r2SCAN+rVV10 predicts that Ge3Sb2O9 (P63/m) has a quadrupole coupling size (Sb) of 528 MHz and a highest NQR line (Sb) of 159 MHz.
r2SCAN meta-GGA predicts that Sc4GeAs2Se (P2/m) has a colour CIELAB (L*) of 70, a colour CIELAB (a*) of 1, a colour CIELAB (b*) of 1 and a colour CIELAB (C*) of 1.
r2SCAN+rVV10 gives triclinic C₁₅H₁₂Cl₂N₂O₂ (P-1) a nearest neighbours (H–N) of 1.02 Å, a nearest neighbours (C–H) of 1.08 Å, a nearest neighbours (C–O) of 1.23 Å, a nearest neighbours (C–N) of 1.29 Å, a nearest neighbours (C–C) of 1.38 Å and a nearest neighbours (C–Cl) of 1.73 Å.
r2SCAN+rVV10 predicts that monoclinic AgLaSeTe (P2₁/c) has an electron density of states mass of 0.47 m_e, an effective density of conduction states at 300 K of 8.1e+18 per cm³, a distance to the next conduction band of 0.80 eV, a hole mass of 0.48 m_e, a hole density of states mass of 0.54 m_e and an effective density of valence states at 300 K of 9.9e+18 per cm³.
r2SCAN meta-GGA gives LiPb2RhO6 (P21/c) a mean Bader basin volume (Li) of 3.1 Å³, a mean Bader basin volume (Pb) of 15.1 Å³, a mean Bader basin volume (Rh) of 10.7 Å³ and a mean Bader basin volume (O) of 12.2 Å³.
r2SCAN+rVV10 gives orthorhombic MgSb₂ (Immm) an electrons per atom (filled shells, Sb 5s) of 1.8, a band centre from the Fermi level (filled shells, Sb 5s) of -9.16 eV, an electrons per atom (filled shells, Sb 5p) of 3.7 and a band centre from the Fermi level (filled shells, Sb 5p) of -2.90 eV.
r2SCAN meta-GGA gives CaF2-type uranium dinitride a mean Bader charge (U) of 2.60 e and a mean Bader charge (N) of -1.30 e.
r2SCAN+rVV10 gives tetragonal CaRhY (I4mm) a colour CIELAB (L*) of 76, a colour CIELAB (a*) of 4, a colour CIELAB (b*) of 10 and a colour CIELAB (C*) of 11.
r2SCAN meta-GGA predicts that tetragonal Pt₂Ti₅V (P-4m2) has a sizes of spin moments (with spin-orbit coupling, V) of 1.22 μB.
r2SCAN+rVV10 predicts that trigonal Bi₄GeS₇ (P-3m1) has an electron mass (in the ab plane) of 0.18 m_e and an electron mass (along c) of 49 m_e.
r2SCAN+U gives monoclinic BeMnO₅Pa (C2/c) an effective density of valence states at 300 K of 1.8e+20 per cm³, a distance to the next valence band of its spin of 0.10 eV and a distance to the valence top of the other spin of 0.19 eV.
r2SCAN meta-GGA gives orthorhombic Fe₆Ni₅Zn (Cmmm) a plasma frequency of 5.61 eV, a rms Fermi velocity of 4.71 ×10⁵ m/s, a resistivity times mean free path of 9.82 ×10⁻¹⁶ Ω m², a lowest plasma frequency of 5.47 eV, a highest plasma frequency of 5.81 eV and a resistivity times mean free path along best axis of 8.07 ×10⁻¹⁶ Ω m².
r2SCAN+rVV10 predicts that NbN2F5 (Imm2) has a mean Bader basin volume (Nb) of 9.1 Å³, a mean Bader basin volume (N) of 16.3 Å³ and a mean Bader basin volume (F) of 15.7 Å³.
r2SCAN meta-GGA predicts that Y4Mg3Ir2 (P2/m) has a mean Bader charge (Y) of 1.34 e, a mean Bader charge (Mg) of 0.12 e and a mean Bader charge (Ir) of -2.86 e.
r2SCAN meta-GGA gives tetragonal AsBa₂F₂SbZn₂ (P4mm) an electron density of states mass of 0.37 m_e, an effective density of conduction states at 300 K of 5.6e+18 per cm³, a distance to the next conduction band of 1.27 eV, a hole mass of 0.45 m_e, a hole density of states mass of 2.7 m_e and an effective density of valence states at 300 K of 1.1e+20 per cm³.
HSE06 hybrid DFT predicts that triclinic C₂₅H₂₇N₃O₄ (P1) has a calculated band gap of 3.14 eV.